{"formula": "B-Ta2O5", "sg": "C2/c", "case": "Si on O's site, on the 4e site with 2 Ta neighbours at a mean 1.91 Å", "xc": "r2SCAN with HSE06 band edges", "remark": "a further charge may be stable", "lowest stable charge state q [e]": 1}
{"formula": "fluorite calcium difluoride", "case": "Ru_i", "xc": "r2SCAN with HSE06 band edges", "remark": "a lower state may be missing; a charge may not be stable; a further charge may be stable", "lowest stable charge state q [e]": -4}
{"formula": "Zn2SnO4", "sg": "P4122", "case": "interstitial Mg", "xc": "DD-RSH-CAM", "remark": "a further charge may be stable; a lower state may be missing; this method missed its lab check", "lowest stable charge state q [e]": 0.00}
{"formula": "alpha-Ga2O3", "sg": "R-3c", "case": "interstitial N", "xc": "DD-RSH-CAM", "remark": "a lower state may be missing; a charge may not be stable; a further charge may be stable; this method missed its lab check", "lowest stable charge state q [e]": -3}
{"formula": "ZrO2", "sg": "P42/nmc", "case": "interstitial Co", "xc": "DD-RSH-CAM", "remark": "a lower state may be missing; a further charge may be stable; this method missed its lab check", "lowest stable charge state q [e]": -1}
{"formula": "anatase titanium(IV) oxide", "case": "Ge_Ti", "xc": "HSE06 hybrid DFT", "lowest stable charge state q [e]": 0.00}
{"formula": "sinoite (disilicon dinitride oxide)", "case": "Ti_i", "xc": "HSE06 hybrid DFT", "remark": "a lower state may be missing; the carriers may be the host's own; a charge may not be stable; this method missed its lab check", "lowest stable charge state q [e]": -3}
{"formula": "β-trisilicon tetranitride", "case": "Ta_i", "xc": "DD-RSH-CAM", "remark": "a lower state may be missing; this method missed its lab check", "lowest stable charge state q [e]": -1}
{"formula": "α-AlF3", "sg": "R-3c", "case": "interstitial Cl", "xc": "DD-RSH-CAM", "remark": "a lower state may be missing; a further charge may be stable; the guest may have taken a host atom's site; this method missed its lab check", "lowest stable charge state q [e]": -1}
{"formula": "cubic yttrium sesquioxide", "case": "Au_i", "xc": "DD-RSH-CAM", "remark": "a lower state may be missing; the carriers may be the host's own; a further charge may be stable; the guest may have taken a host atom's site; this method missed its lab check", "lowest stable charge state q [e]": -1}
{"formula": "wurtzite aluminium nitride", "case": "W_i", "xc": "r2SCAN with HSE06 band edges", "remark": "a lower state may be missing; a further charge may be stable", "lowest stable charge state q [e]": 0.00}
{"formula": "2H-WSe2", "sg": "P63/mmc", "case": "Sr on W's site", "xc": "DD-RSH-CAM", "remark": "a further charge may be stable; a charge may not be stable", "lowest stable charge state q [e]": -2}